Simulation summary

## ZnHgSSe [R3m, no. 160]
LDA results
remark: doubtful: it includes the strain energy of another functional's geometry
E_f: -0.46 eV per atom

## In2PdNi [Pmm2, no. 25]
r2SCAN results
E_f: -0.33 eV per atom

## InGa2P2As [Pmm2, no. 25]
TM results
remark: doubtful: it includes the strain energy of another functional's geometry
E_f: -0.26 eV per atom

## NiPd3Au3Al [Ama2]
r2SCAN results
E_f: -0.30 eV per atom

## Cd8SeS3Te4 [C2, no. 5]
r2SCAN-L results
remark: doubtful: it includes the strain energy of another functional's geometry
E_f: -0.63 eV per atom

## PtTaS3Se [P3m1, no. 156]
r2SCAN results
remark: doubtful: it includes the strain energy of another functional's geometry
E_f: -0.75 eV per atom

## Ni4Pt4Fe [I4/mmm, no. 139]
PBEsol results
E_f: -0.14 eV per atom

## hafnium dodecaboride [Fm-3m, no. 225]
PET-OMat-S (machine-learned potential) results
E_f: -0.19 eV per atom

## TaNb2Ni2Al7 [Cm]
r2SCAN results
E_f: -0.31 eV per atom

## Sc8Te3Se [Amm2, no. 38]
PBEsol results
E_f: -0.89 eV per atom

## InRhRuHf [P-43m, no. 215]
MACE-MPA-0 (machine-learned potential) results
E_f: -0.66 eV per atom

## MoZr4N5 [R-3m, no. 166]
r2SCAN results
E_f: -1.63 eV per atom